Computed values

We ran r2SCAN+D3(BJ) on LiSeS₇ (Cm, No. 8) and found that its E_form is -0.22 eV/atom.
When Si₃C (P-4m2, No. 115) (under biaxial strain of +0.8% in the (001) plane) is calculated with r²SCAN, the V/N is 14.9 Å^3/atom.
When Hg₂Zn₄TeSSe₄ (C2, No. 5) is calculated with optB88-vdW (remark: doubtful: it includes the strain energy of another functional's geometry), the HgZn₂SSe₂–HgZn₂TeSe₂ mixing energy (Imm2 endmembers as reference) is 0.115 meV per atom.
When β-Ga₂O₃ is calculated with SevenNet-0 (machine-learned potential), the E_form is -1.89 eV/atom. As measured, it has a formation enthalpy of -1089.1 kJ/mol (monoclinic, 298 K).
We ran PET-OMat-S (machine-learned potential) on LiTiPtIn (F-43m, No. 216) and found that its isotropic aggregate V_P is 4.558 km/s, its transverse acoustic velocity v_T in polycrystalline form is 2.433 km/s and its elastic-constant Debye temperature T_D is 320.0 K.
When MoSiSb (I4mm, No. 107) is calculated with PET-OMAD-S (machine-learned potential), the bulk elastic modulus is 148 GPa.
When SrCu₄P₂ (R-3m, No. 166) is calculated with HSE06, the electronic DOS in a window of about ±0.2 eV centered on the Fermi energy is 0.096 states/eV per atom.
We ran PET-OMat-S (machine-learned potential) on FeSi-type RuGe (-3% [001] uniaxial strain) and found that its wavenumber of the lowest-lying optical phonon at the Brillouin zone centre (negative if imaginary) is 97.83 cm-1.
We ran r2SCAN+D3(BJ) on SrMgCdAs₂O₈ (R3, No. 146) and found that its mean high-frequency relative permittivity is 3.327, its polarization-averaged long-wavelength refractive index is 1.824 and its birefringence Δn (n_e − n_o) is -0.020.
We ran MACE-MPA-0 (machine-learned potential) on TaAu (Cmme) (at 5 GPa) and found that its V/N is 17.5 Å^3/atom.
When AuSn (I4/mmm, No. 139) is calculated with HSEsol (remark: doubtful), the Fermi-surface average of v_F is 12.14 10⁵ m/s.
We ran SOGGA11 on W2GaP (P4mm) and found that its V/N is 15.3 Å^3/atom.
We ran r2SCAN+D3(BJ) on ordered GaTe₀.₂₅Se₀.₂₅S₀.₅ (R3m, No. 160) (remark: without LO-TO splitting) and found that its ω_max(Γ) is 327 cm-1.
We ran r²SCAN on Sc3Ti3Ru2Al4 (I4/mmm) and found that its electronic DOS in a window of about ±0.4 eV centered on the Fermi energy is 0.729 states/eV per atom, its highest phonon frequency at q = 0 for the cell used in the calculation is 362.1 cm-1 and its Sc₃RuAl₂–Ti₃RuAl₂ mixing energy (P4/mmm endmembers as reference) is 26.45 meV per atom.
When Ba₂HFCl₂ (P-4m2, No. 115) is calculated with HSE06, the effective mass of electrons is 0.56 m₀.
We ran MACE-MPA-0 (machine-learned potential) on NaLiZnO₂ (P3m1, No. 156) and found that its E_form is -1.65 eV/atom.